Computed values

dimorphite (As4S3) was studied in PBEsol, where its formation energy per atom equals -0.07 eV atom⁻¹.
In experiments on VNaO3 (C2/c), the formation enthalpy is -1147 kJ/mol, or -2.378 eV/atom (monoclinic, 298 K). Within MS2, α-VNaO3 is found to have a formation energy per atom of -2.36 eV atom⁻¹.
Within vdW-DF-cx, kesterite-type ZnCu2GeS4 is found to have a formation energy per atom of -0.48 eV atom⁻¹.
Within HSE06+D3, BiCdO2Cl (P21/m) is found to have a formation energy per atom of -1.26 eV atom⁻¹.
Within r2SCAN+D4, tetragonal SnVRh2 (I4/mmm) is found to have a formation energy per atom of -0.50 eV atom⁻¹.
Measurements on Mn2Sb (P4/nmm) find a formation enthalpy of -7.8 kcal/mol (298 K). Within MS2, tetragonal Mn2Sb is found to have a formation energy per atom of -0.09 eV atom⁻¹.
When Al3Ti (I4/mmm) is measured, the formation enthalpy is -142.3 kJ/mol (γ). Within r2SCAN, D022 Al3Ti is found to have a formation energy per atom of -0.43 eV atom⁻¹.
Within PBE, monoclinic CsSbS2 (P2_1/c) is found to have a formation energy per atom of -0.74 eV atom⁻¹.